First-principles data

## the first transition state in the aqueous cleavage of the Si-Ge bond of Si(OH)3-GeH3 (a cluster model of SiGe) by HF2⁻ with NH4⁺, 3 further explicit waters, etchant at 1 mol/L, its parts already together, associative path; at this point: Si-F forms
ωB97M-V/SMD//B3LYP-D4 results
WBI(Si–Ge_leaving): 0.89
intrinsic atomic orbital (IAO) charge on the Si center: 1.56 e
leaving Ge atom charge (IAO): 0.14 e
Wiberg bond order of the Si–F bond being formed: 0.18

## tantalum disilicide (TaSi$_{2}$) (P6$_{2}$22, No. 180), interstitial Cr diffusion
optB86b-vdW on r2SCAN geometries results
remark: not checked against measurements; a lower path may be missing
migration energy along [001]: 1.83 eV
migration energy for three-dimensional diffusion: 2.20 eV
solution energy at the highest saddle point, relative to bulk Cr: 4.61 eV

## one Cr adatom at the triangular-microfaceted B step of the Cu(111) surface
transition-state theory on PBEsol with r2SCAN+rVV10's prefactor results
remark: the same calculation in r2SCAN+rVV10 missed its lab check on barriers
hopping rate per path for step descent at 25 °C: 260 s⁻¹
hopping rate per path for step descent at 100 °C: 24000 s⁻¹
hopping rate per path for step descent at 250 °C: 4.3e+06 s⁻¹
hopping rate per path for step descent at 400 °C: 7.7e+07 s⁻¹

## clean (111) surface of platinum, surface Pt atom (bonded to 9 Pt, and to C and W of the adsorbate; 0.2 Å above the adsorbate-free surface's top heavy atom) beside the adsorbed product of the step W(CO)5* → W(CO)4* + CO* (earlier: W(CO)6 dissociates at its bond to CO), 0.94 nm⁻² coverage
r2SCAN on r2SCAN+rVV10 geometries results
remark: the program warned about the relaxation's electronic state; the product may have lower forms
Bader charge on Pt in the ground state: -0.01 e
Bader charge on Pt in the core-hole state, including the charge of the hole: 0.08 e

## clean (111) surface of aluminum, surface Al atom (bonded to 7 Al, and to F of the adsorbate; 0.3 Å above the adsorbate-free surface's top heavy atom) beside reacted SF6 (split into F3S (with no bond to the surface) and 3 × F (on Al)), 0.91 nm⁻² coverage
r2SCAN ΔSCF on r2SCAN+rVV10 geometries results
remark: its lab check passed, but had no case like this; other products may be lower
Al 2p3/2 binding energy (referenced to the Fermi level, calibrated to one measured line): 72.93 eV
Al 2p3/2 core-level shift with respect to the substrate line: 0.28 eV
initial-state contribution to the Al 2p3/2 core-level shift relative to the substrate peak: 0.02 eV
final-state term of ΔE$_{B}$(Al 2p3/2) relative to the substrate peak: 0.26 eV

## silicon-rich hydrogenated amorphous silicon nitride (SiN:H) with 13% H (modelled as Si52N56H16), reaction Si-Si + HCl → Si-Cl + H-Si of one molecule with one Si-Si bond, at one 2.44 Å bond picked as typical, with the attacked Si bonded to 3 N and 1 Si, and the leaving Si to 3 N and 1 Si at angles of 90°, 114° and 119° to the bond
rev-vdW-DF2 on r2SCAN+rVV10 geometries results
remark: not checked against measurements; the glass is a bond-switching model
pre-reaction complex (PRC) formation energy from the free gas molecule and the empty glass host: 3.60 eV

## zinc-blende GaP (F-43m), N on P's site next to O on P's site, charge -1, C1 symmetry, atom: the defect's O, with 3 Ga as neighbours
r²SCAN results
remark: the cell may be too small
largest eigenvalue of the on-site force-constant matrix (all other atoms held fixed): 14.4 eV/Å²
on-site force constant along the intermediate principal axis (all other atoms fixed): 9.26 eV/Å²
minimum principal value of the onsite force-constant tensor Φ$_{ii}$ (all other atoms clamped): 2.70 eV/Å²

## solid Tl(acac), molecular crystal, space group Iba2, 4 formula units per primitive cell
PBE0-D4//rev-vdW-DF2 results
remark: the same calculation in rev-vdW-DF2 missed its lab check on differences between like compounds; the molecule's bonding changes as it leaves the crystal
static sublimation energy without vibrational contributions: 113.3 kJ/mol
Δ$_{sub}$H at 298 K: 108.4 kJ/mol
dispersion component (D4) of the static energy of sublimation: 93.5 kJ/mol

## GaN(10$\bar{1}$0) terminated by Ga–NH$_{2}$ and N–H groups (one per surface Ga and N, respectively), reaction N-GaMe2* + N → N-GaMe(CH2)* + NH (hydrogen abstraction by a radical; following N-H* + GaMe3 → N-GaMe2* + CH4; the grafted Ga is bonded to one N and one NH2 of the surface), 0.99 nm² supercell
HSE06-D3(BJ)//r2SCAN+rVV10 results
post-reaction slab LUMO (vs. vacuum, any volatile product removed): -2.32 eV

## aluminum nitride (AlN), defect pair of Hf on the Al site and the N self-interstitial, charge state -2
r²SCAN results
remark: such values missed their lab check
N 1s XPS binding energy shift from the pristine host (initial-state approximation, one atom 1.1 Å away from the defect center): -2.85 eV
initial-state N 1s core-level binding-energy shift relative to the perfect crystal, averaged over 2 atoms 1.9 Å from the defect center: -1.93 eV
N 1s XPS binding energy shift from the pristine host (initial-state approximation, one atom 2.6 Å away from the defect center): -1.08 eV
initial-state N 1s ΔBE referenced to the defect-free host (1 atom, distance to defect center 2.9 Å, algebraic minimum over 2 nonequivalent sites at that distance): -0.69 eV
N 1s BE(defective) − BE(pristine), initial state only, single atom, higher-valued of 2 kinds of site at 2.9 Å from the defect centre: -0.54 eV
N 1s XPS binding energy shift from the pristine host (initial-state approximation, one atom 3.0 Å away from the defect center): -2.37 eV

## aqueous PAA oxidation of the Si-C bond of SiF$_{3}$-CH$_{2}$SiH$_{3}$, cluster model of SiC or SiCO, stepwise oxidation mechanism, 3 additional explicit waters, etchant concentration 1 mol/L
ωB97M-V/SMD//B3LYP-D4 results
remark: this method missed its lab check
Gibbs energy change ΔG for forming the prereaction complex from the separated reactants at 25 °C: 24.2 kJ/mol
Gibbs energy of the first transition state relative to the separated reactants (2 Si-O bonds form and H transfer, 25 °C): 76.3 kJ/mol
G$_{rel}$ of the intermediate (adduct, 25 °C, separated reactants as reference): 42.2 kJ/mol
ΔG of the product complex vs. separated reactants (25 °C): -286.3 kJ/mol

## clean Mo(100) + 10.1 N/nm², recoil ejection of N from the surface, N recoil perpendicular to and away from the surface, outermost site, 5 N–Mo surface bonds, cell area 0.79 nm², 0 K
r²SCAN results
mean N–Mo anchoring bond length, pre-kick: 2.21 angstrom
initial Bader charge of the N recoil atom: -1.32 e
avg. Bader charge (bonded Mo neighbors, pre-kick): 0.85 e

## clean (0001) surface of cobalt, C atom (bonded to H and 2 C; one of 2 alike) of intact adsorbed CoCp2, 1.19 nm⁻² coverage
RPBE ΔSCF on r2SCAN+rVV10 geometries results
remark: its lab check passed, but had no case like this; partly dissociated, with a bond stretched by over 18%; at best metastable, as a reacted form is lower
C 1s binding energy (referenced to the Fermi level, calibrated to one measured line): 284.02 eV

## the aqueous cleavage of the B-F bond of [BF3-F]⁻ by water (helped by HF), 3 further explicit waters, etchant at 1 mol/L, direct path with no adduct
LC-ωPBE-D3(BJ)/SMD//B3LYP-D4 results
remark: this method missed its lab check; the change with temperature is unreliable
decadic logarithm of the Eyring–Polanyi rate per bond in s⁻¹ at 80 °C with etchant at 1 mol dm⁻³: -10.8

## amorphous-phase As$_{2}$Se$_{3}$, one NO molecule
r2SCAN+rVV10 results
remark: not checked against measurements; a learned potential made the glass; the search can miss sites where the gas takes an electron or reacts
binding energy at the deepest site in the host (free gas as zero, negative if bound, median across 5 cells): -0.34 eV
energy of solution from the free gas into the most stable site, zero-point energy included (negative if bound, median of 5 simulation cells): -0.31 eV

## Si(100)-(2×1):OH,H (1 OH + 1 H per dimer, all OH on one side of the row), reaction O-H* + O-Ta(NMe2)4* → (O)2Ta(NMe2)3* + HNMe2 (later ligand exchange; following O-H* + Ta(NMe2)5 → O-Ta(NMe2)4* + HNMe2; the grafted Ta is bonded to one O of the surface), 1.18 nm² supercell
r2SCAN+rVV10 results
remark: not checked against measurements; may be largely strain
ΔE$_{rxn}$ (to separated products): 0.04 eV
energy of reaction to the adsorbed products, without desorption: -0.52 eV
desorption energy of the gas-phase product: 0.56 eV

## the reaction Al(CH3)2Cl* → Al(CH3)Cl* + CH3* on Al-terminated Al3Ti(110) precovered with 3.6 N(CH3)2 per nm², 1.4 nm² cell
RPBE//rev-vdW-DF2 results
remark: the layer rearranges into a higher form than its reference, and a lower one may exist; no saddle, as the path falls straight to the products
maximum energy along the proposed reaction path, relative to the gas-phase reactant: 1.29 eV

## clean (0001) surface of ruthenium, band of the antisymmetric deformation of CH3 bonded to N (mixed with the umbrella of CH3 bonded to N; the higher in wavenumber of 2 such; 15 modes per cell) at the reacting site after the step Ti(NMe2)4 → Ti(NMe2)3* + NMe2*, cell area 1.0 nm²
PBEsol results
remark: not checked against measurements; the product may have lower forms
infrared band strength per cell for out-of-plane polarisation: 13 km/mol

## ferroelectric Pca2_1 Hf$_{0.5}$Zr$_{0.5}$O$_{2}$(001) film sandwiched between W(110) electrodes under short-circuit conditions, t = 8 cation planes, ordered alloy, bcc W lattice-matched to the film by strain, abrupt single-domain model, P counted from cubic fluorite and pointing bottom to top, interstitial H between planes 4 and 5 (cation planes, from the bottom), one per 79 Å² of interface, uncharged cell
PBEsol on r2SCAN+rVV10 geometries results
remark: not checked against measurements
uncorrected E$_{form}$ of the added H (reference H$_{2}$, 0 K): 0.85 eV

## interstitial H near the interface of pseudomorphic Al0.25Ga0.75As on GaAs(001), 5.6 Å into the Al0.25Ga0.75As from interface 1, bonded to 1 As + 1 Ga at charge +1, bonded to 1 Al at charge -1
r²SCAN results
remark: one site in one model; a metastable level in HSE06; its depth differs with its charge; the same calculation in HSE06 missed its lab check
energy of the 0/-1 transition level relative to the valence-band edge of GaAs: 0.00 eV

## amorphous GaZnO_x (Ga/Zn = 1/1), O atom (bonded to 2 Ga and 1 Zn; 3.56 Å from the defect) at an O vacancy (charge +2; the missing O was bonded to 4 Zn; nearest metals Zn at 2.3 Å, Zn at 2.5 Å, Zn at 2.7 Å, Zn at 2.7 Å and Ga at 3.3 Å)
r²SCAN results
remark: such values missed their lab check; a learned potential made the glass
nuclear quadrupole coupling constant C_Q of ¹⁷O: 5.58 MHz
asymmetry η$_{Q}$ of the quadrupole coupling tensor: 0.20

## β-Si3N4 (P63/m), B on Si's site next to Si on N's site, on the N site with 3 Si neighbours at a mean 1.73 Å, net spin 0 μB at charge 0 and 1 μB at charge -1
DD-r2SCAN results
remark: the same atoms are lower as another defect; one charge is never the lowest (negative U); such values missed their lab check
vertical optical emission energy, conduction band to defect, charge 0 before capture: 0.61 eV
vertical optical transition energy for electron ionization at q = -1: 3.33 eV
vertical photoluminescence energy for hole capture at charge -1: 3.62 eV
vertical optical ionization energy, hole to the valence band, initial charge state 0: 6.35 eV

## amorphous InGaO_x (In/Ga = 1/2), O atom (bonded to 1 In and 2 Ga; 3.54 Å from the defect) at an O vacancy holding one H (charge +1; as H on metal; the missing O was bonded to 1 In and 2 Ga; nearest metals Ga at 1.7 Å, In at 2.0 Å, Ga at 2.6 Å, Ga at 3.3 Å and In at 3.4 Å)
LAK on r2SCAN geometries results
remark: such values missed their lab check; a learned potential made the glass
nuclear quadrupole coupling constant C_Q of ¹⁷O: 6.00 MHz

## W(110)/m-HfO$_{2}$(010)/W(110) stack with 5.6 extra O atoms per nm², W atom (bonded to 1 H at 1.87 Å and 10 W at 2.61 to 3.27 Å; bonded to the added H; in the electrode's outer plane) at H on O's site (1.8 Å into the monoclinic HfO2(010) from the electrode's outer plane) in a stack
LAK ΔSCF on r2SCAN geometries results
remark: atoms' shifts narrowly missed their lab check; one small model of the interface; includes a wider rearrangement of the stack
W 4f7/2 BE (vs. E$_{F}$, calibrated to one measured line): 30.75 eV
shift in the tungsten 4f binding energy from its average in the interior of the electrode in the structure without the defect: -0.41 eV